Computed values

With rVV10, we obtain for monoclinic HfZrSe₂Te₂ (Cm) (biaxially strained by +3% in the (100) plane) (remark: without LO-TO splitting) a top zone-centre optical mode of 200 cm⁻¹.

With PBEsol+DMFT, we obtain for orthorhombic manganese telluride (Cmc2₁) (+1.6% [100] uniaxial strain) a calculated E_gap of 2.50 eV. When unstrained MnTe (NiAs type, P63/mmc) is measured, the optical gap is 1.3 eV (bulk, p-d transition).

With r²SCAN, we obtain for KInC2O6 (R-3) a ρ of 3.448 g/cm³, a mean nearest-neighbour distance of 1.515 Å, a length of lattice vector a of 4.963 Å, a unit-cell parameter c of 18.56 Å and an average of the 6 shortest interatomic distances from the In site of 2.156 Å.

With evGW@r2SCAN, we obtain for trigonal CsYHgBr₆ (P312) (under 2 GPa pressure) a calculated E_gap of 4.56 eV.